Calculated properties

Task: estimate the r²SCAN result for NbOBr₃ (Aem2).
Answer: computed band gap 2.11 eV

Q: What does HSE06 give for Rh₅Co (P3̄m1) (biaxially strained by +1% in the (0001) plane)?
A: The computed band gap is 0.00 eV.

Task: estimate the MS-B86bl result for Co₄RuNi (P6̄m2).
Answer: computed band gap 0.00 eV

Task: estimate the HSE06+D3(BJ) result for In₂Se₅ (Cc) (uniaxially strained by -3% along [100], zero transverse strain).
Answer: computed band gap 1.99 eV

Task: estimate the DD-PBE0 result for C₅H₁₂Cl₂N₄OZn (P1̄) (6 GPa).
Answer: computed band gap 6.95 eV

Task: estimate the HSE06 result for AuAlS₂ (I4̄2d).
Answer: computed band gap 1.93 eV

Task: estimate the r²SCAN result for InTa3Bi5 (P6/mmm) (-3% biaxial strain in the (10-10) plane).
Answer: computed band gap 0.00 eV

Q: What does PBE0 give for Cu₂CdIn₂Se₅ (Cm) (biaxially strained by +1.6% in the (001) plane)?
A: The computed band gap is 1.20 eV.